* Cr₈Ru [#139], (110) face, 6.0 Å film: GGA-PBEsol (remark: doubtful) density of states within about 0.2 eV of the Fermi level 1.166 states/eV per atom, largest spin moment on one atom 1.492 μB
* Sc₅PS₄ [#71]: optB88-vdW density of states within about 0.2 eV of the Fermi level 0.482 states/eV per atom
* SnGe₂ [#74]: DFT-LDA density of states within about 0.2 eV of the Fermi level 0.096 states/eV per atom
* HfCo2P2 [P-3m1], (10-11) surface, 13.9 Å film: r²SCAN density of states within about 0.2 eV of the Fermi level 0.829 states/eV per atom
* Ba2RhNi2 [R-3m]: TM density of states within about 0.2 eV of the Fermi level 0.784 states/eV per atom
* LaYGeSe [#160], (11-20) face, 6.3 Å film: HSE density of states within about 0.2 eV of the Fermi level 0.654 states/eV per atom
* RuRh₈, (100)-oriented slab, about 8 Å thick ({110} on the underlying cubic axes), with Au for the outermost Rh: r²SCAN (remark: doubtful) density of states within about 0.2 eV of the Fermi level 1.314 states/eV per atom
* BaPd2Au [R-3m], (11-20) surface, 11.6 Å film: r2SCAN+SOC density of states within about 0.2 eV of the Fermi level 0.348 states/eV per atom
* Ti₃InAl₂ [#123], (110) face, 4.0 Å film: GGA-PBEsol density of states within about 0.2 eV of the Fermi level 2.168 states/eV per atom
* Ir₂Pt [#63], (010) face, 11.6 Å film: vdW-DF density of states within about 0.2 eV of the Fermi level 1.143 states/eV per atom
* Sr2PtZn [P21/m]: vdW-DF2 density of states within about 0.2 eV of the Fermi level 0.551 states/eV per atom
* Ca4Rh2Zn3 [C2/m], (100) surface, 14.5 Å film: SG4 (remark: doubtful) density of states within about 0.2 eV of the Fermi level 0.503 states/eV per atom
* V₂RhPd₂ [#139], (001) face, 9.4 Å film: r2SCAN+D3(BJ) density of states within about 0.2 eV of the Fermi level 0.678 states/eV per atom
* HfPdNi [#107], (110) face, 4.6 Å film: mBEEF density of states within about 0.2 eV of the Fermi level 0.646 states/eV per atom
* Y₅PdAl₄ [#123]: r²SCAN density of states within about 0.2 eV of the Fermi level 0.327 states/eV per atom
* Hf2GaN [P63/mmc], (10-10) surface, 8.3 Å film: r²SCAN density of states within about 0.2 eV of the Fermi level 0.473 states/eV per atom